DFT results

Within rSCAN, Cu2SSe (P3m1) (-3% biaxial strain in the (100) plane) is found to have a density of states within about 0.4 eV of the Fermi level of 0.329 states/eV per atom. Within rSCAN, HfWCN (P3m1) is found to have a density of states within about 0.2 eV of the Fermi level of 0.359 states/eV per atom and a mean Fermi velocity of 3.682 10⁵ m/s. Within GGA-PBE, Ba₂ZrTiO₆ (P4/mmm) (+3% biaxial strain parallel to (100), zero out-of-plane strain) is found to have a mean in-plane stress, positive in tension of 9.612 GPa. When Pt3Fe (Pm-3m) is measured, the ordered moment is 3.3 μB (Cu3Au type, for Fe, 0 K, saturation moment). L12 Pt3Fe (Pm-3m) was studied in revPBE (remark: not the ground state), where its density of states within about 0.2 eV of the Fermi level equals 0.989 states/eV per atom, its mean Fermi velocity equals 3.216 10⁵ m/s, its spin polarisation near the Fermi level equals -31.11 % and its largest spin moment on one atom equals 3.325 μB.